DFT results

When a free-standing 2D crystal of ordered Bi$_{2}$Se$_{1.5}$Te$_{1.5}$ [P2/m] (1-layer) is calculated with PBE+D3(BJ), the formation energy is -0.22 eV per atom.
When a (110)-oriented surface of ordered Hf$_{1.5}$Ti$_{0.5}$CN [P4mm] (4.5 Å thick) is calculated with PBE, the surface energy is 1.61 J/m².